cubic In2O3, Fe on the In site, charge +2, spin 3/2, on the In site with 6 O at a mean 2.18 Å, about S6 symmetry, nucleus: In with 6 O at 2.17 to 2.23 Å, 5.07 Å from the atom with the most spin, mean of 6 alike; HSE06; ¹¹⁵In nuclear quadrupole coupling constant: 158 MHz; asymmetry parameter of the electric-field-gradient (EFG) tensor: 0.26; spin-up minus spin-down electron count in the atom's Voronoi cell: 0.000 electrons